* YSc5N6 (space group P-3m1): PET-MAD-S 1.6 (machine-learned potential) minimum optical phonon frequency ω_min at the Γ point (imaginary modes negative) 104.3 cm-1
* TiPdAl (space group #194): r²SCAN density of states within about 0.2 eV of the Fermi energy 0.708 states/eV per atom